Q: What does scalar-relativistic ωB97M-V give for a free pair of neutral hydrogen and silver atoms (lowest state found, head-on (180° c.m. scattering), c.m. energies) (remark: not checked against measurements)?
A: The apsis of the collision at 1 eV is 1.121 Å, the apsis of the collision at 3 eV is 1.041 Å, the apsis of the collision at 10 eV is 0.887 Å, the apsis of the collision at 30 eV is 0.706 Å, the apsis of the collision at 100 eV is 0.508 Å and the apsis of the collision at 300 eV is 0.3465 Å.

Q: What does ωB97M-V//ωB97X-D3(BJ) give for dissociative electron attachment to gas-phase WF₃(OH) yielding F⁻ and WF₂(OH) (remark: not checked against measurements; a ground state's spin is unsure)?
A: The 0 K thermochemical threshold energy is 2.24 eV.

Task: estimate the DFT-PBEsol result for O-site co-substituted BaTiO₃ perovskite (1 N + 1 F, 8-f.u. cell) (lowest-energy configuration found, zero stress, space group Cm, pseudocubic axes with a ≤ b ≤ c) (remark: the same calculation in PBEsol on the r2SCAN+rVV10 structure missed its lab check).
Answer: electronic dielectric constant along a 6.19, high-frequency relative permittivity ε_∞ in the b direction 6.19 and optical permittivity ε_∞ along c 5.77

Task: estimate the LAK on r²SCAN geometries result for a Zn atom (bonded to 4 O; to 5 O without the defect; 3.15 Å from the defect) at an O vacancy holding one H (charge -1; as H on metal; the missing O was bonded to 3 Ga; nearest metals Ga at 1.9 Å, Ga at 1.9 Å, Ga at 2.3 Å, Zn at 3.2 Å and Ga at 3.3 Å) in amorphous gallium-zinc oxide (2:1 Ga:Zn) (remark: such values missed their lab check; a learned potential made the glass; metals trap two of the electrons, and in HSE06 such forms are almost never as stable as charge +1).
Answer: QCC C_Q for Zn-67 -22.3 MHz

Q: What does optB88-vdW//r²SCAN+rVV10 give for butylamine adsorbed on amorphous SiO₂ with 4.1 OH/nm² (slab cell with a surface area of 1.45 nm²) (remark: not checked against measurements; one patch of a glass that a learned potential made; the slab has a lower form)?
A: The adsorption energy for molecular (undissociated) adsorption, negative if favourable is -1.50 eV.

Task: estimate the ωB97M-V/SMD//B3LYP-D4 with 12 explicit outer waters result for the [Fe(NH₃)₅(H₂O)]²⁺ complex in water (octahedral geometry, quintet state).
Answer: total IAO charge of the explicit outer hydration shell 0.23 e

Task: estimate the PBE0-D3(BJ)//ωB97X-D3(BJ) result for the splitting of a free WHF₄ molecule into neutral WF₄ and H fragments (remark: not checked against measurements).
Answer: bond dissociation energy at 0 K 2.37 eV

Task: estimate the hybrid DFT (HSE06) result for LuAu3Al7 (R-3c) (r2SCAN structure).
Answer: ρ₀λ product along a (constant mean free path approximation) 22.6 ×10⁻¹⁶ Ω m², ρ₀λ product along c (constant mean free path approximation) 51.0 ×10⁻¹⁶ Ω m² and resistivity times electron mean free path (same λ for all states, from the directional mean of the conductivity) 27.8 ×10⁻¹⁶ Ω m²

Task: estimate the r²SCAN+rVV10 result for the reaction O-H* + Hf(MeCp)2Me(OMe) → O-Hf(MeCp)2(OMe)* + CH4 (first ligand exchange) on hydroxylated monoclinic HfO2(-111), with 2.3 terminal OH and 2.3 bridging OH per nm² (1.31 nm² cell) (remark: this method missed its lab check on barriers; a higher saddle may lie on the way; other bonds change too).
Answer: activation barrier relative to the adsorbed state 0.70 eV, transition-state energy relative to the separated reactants -0.89 eV, reverse barrier from the adsorbed products 2.20 eV and overall activation energy, largest rise from any state to a later one, with desorption included 0.70 eV

Task: estimate the DFT (r2SCAN) result for a Ga atom (bonded to 4 O; 3.65 Å from the defect) at interstitial H (charge +1; as a hydroxyl; nearest metals In at 2.7 Å, Zn at 2.8 Å, In at 2.8 Å, In at 3.1 Å and In at 3.1 Å) in amorphous InGaZnO4 (cooled at 270 K/ps) (remark: such values missed their lab check; a learned potential made the glass; includes a lasting rearrangement of the glass).
Answer: quadrupole interaction constant C_Q of the ⁷¹Ga nucleus 17.2 MHz and EFG tensor asymmetry 0.26

Q: What does harmonic transition-state theory on r²SCAN+rVV10//rev-vdW-DF2 give for CH₂CHO(a) → CHCHO(a) + H(a) on the Cu(111) facet (remark: the same calculation in rev-vdW-DF2 missed its lab check on barriers)?
A: The log10(k_f/s⁻¹) at 200 °C is 3.0, the log10(k_f/s⁻¹) at 300 °C is 4.7, the log10(k_f/s⁻¹) at 400 °C is 5.9 and the log10 of the reverse reaction rate per site in s⁻¹ at unit coverages and 300 °C is 6.6.

Task: estimate the r²SCAN+rVV10 result for Pca2₁ HfO₂ with 3.12% Ca on cation sites, compensated by vacancies on 1.56% of O sites (zero pressure, single Hf₃₁CaO₆₃ SQS realization, uniform (no nucleation or domain walls) switching through the tetragonal phase).
Answer: transition-state cell volume normalized per cation site 33.29 Å3 and computed VBM–CBM gap (at the transition state) 4.59 eV

Q: What does r²SCAN ΔSCF on HSE06 geometries give for a Hf atom (bonded to 5 O at 2.02 to 2.42 Å and 1 N at 2.16 Å; bonded to the added N; 0.3 Å into the amorphous HfO2 from the interface) at an O vacancy with added NH (charge 0; 1.2 Å into the amorphous InGaZn4O7 from the interface) in a stack of bilayer of a-HfO₂ on top of a-InGaZn₄O₇ (remark: atoms' shifts narrowly missed their lab check; one small model of the interface; the frozen core made Hf's shifts 21% too large in test molecules)?
A: The E_B − ⟨E_B⟩ for Hf 4f (average taken inside the amorphous HfO₂ without the defect) is -0.08 eV.

Task: estimate the HSE06 (relaxed in HSE06) result for interstitial H in a non-crystalline In-Ga-Zn mixed oxide (In:Ga:Zn = 2:1:3 by moles of metal) (mean value over samples) (remark: a learned potential made the glass; not checked against measurements; the RPA puts such levels lower in energy; some of its traps are shallow in r2SCAN, and may ionise in a larger cell).
Answer: CTL (+1/-1) depth from the CBM, most stable site at each charge -0.67 eV

Q: What does r²SCAN + Boltzmann transport with a constant mean free path give for C14 Be₂Mo (DFT-r2SCAN optimised crystal structure) (remark: this method missed its lab check; the mean Hall coefficient's sign depends on the scattering that is assumed)?
A: The ordinary Hall coefficient R_0 at 295 K in a weak field parallel to a (negative for electron-like carriers) is 0.968 ×10⁻¹⁰ m³/C, the initial slope dρ_H/dB of the ordinary Hall resistivity at 295 K for B ∥ c (negative if electron-like) is 4.50 ×10⁻¹⁰ m³/C and the ordinary R_H at 295 K (low-field limit, directional average, negative if electron-like) is 2.15 ×10⁻¹⁰ m³/C.

Q: What does HSE06 ΔSCF on r²SCAN geometries give for an O atom (neighbours Ga at 1.81 Å (which has 4 O), In at 2.13 Å (5 O), In at 2.19 Å (5 O); 2.43 Å from the defect) at interstitial H (charge -1; as H on metal; nearest metals In at 1.8 Å, In at 2.0 Å, In at 2.9 Å, Zn at 3.0 Å and Zn at 3.0 Å) in amorphous In-Ga-Zn oxide (In:Ga:Zn = 1:1:2) (remark: not checked against measurements; a learned potential made the glass; usually not the lowest form at this charge; includes a lasting rearrangement of the glass; without the cell's charged background, about 0.2 eV higher per unit of positive charge)?
A: The O 1s core-level shift (CLS) from the mean O binding energy in the pristine film is -0.54 eV.